Calculated properties

Task: estimate the ωB97M-V/SMD//B3LYP-D4 result for hydrolysis of the Si–N bond in the silicon nitride cluster model Si(NH2)2(OH)-NHSiH3 by water in aqueous solution (associative mechanism, in pure water, 3 extra water molecules treated explicitly) (remark: this method missed its lab check; ωB97M-V's Si-N barriers are far below those from measured etch rates).
Answer: largest free energy barrier at 25 °C measured from the reactants or any preceding minimum 58.7 kJ mol⁻¹ and log10 of the per-bond transition state theory rate in s⁻¹ at 25 °C in pure H2O 2.5

Q: What does ωB97M-V/SMD//B3LYP-D4 give for the aqueous cleavage of the Si-O bond of Si(OH)2F-OSi(OH)3 (a cluster model of SiO2) by F⁻ with NH4⁺ (3 further explicit waters, etchant at 1 mol/L, its parts already together, associative path) (remark: this method missed its lab check)?
A: The largest free energy barrier at 25 °C measured from the reactants or any preceding minimum is 59.3 kJ mol⁻¹ and the per-bond log10 TST rate (rate in s⁻¹) for 1 M preassociated etchant at T = 25 °C is 2.4.

Q: What does DLPNO-CCSD(T)/CBS//B3LYP-D4 plus ωB97M-V/SMD solvation give for the aqueous cleavage of the B-N bond of B(OH)2-NHB(NH2)2 (a cluster model of boron nitride) by F⁻ (3 further explicit waters, etchant at 1 mol/L, an alternative to the lowest path found, associative path) (remark: this method missed its lab check)?
A: The largest free energy barrier at 25 °C measured from the reactants or any preceding minimum is 84.6 kJ mol⁻¹.

Q: What does LC-ωPBE-D3(BJ)/SMD//B3LYP-D4 give for the aqueous cleavage of the Si-O bond of Si(OH)2F-OSi(OH)3 (a cluster model of SiO2) by water (helped by H3PO4) (3 further explicit waters, etchant at 1 mol/L, an alternative to the lowest path found, associative path) (remark: this method missed its lab check)?
A: The largest free energy barrier at 25 °C measured from the reactants or any preceding minimum is 57.7 kJ mol⁻¹.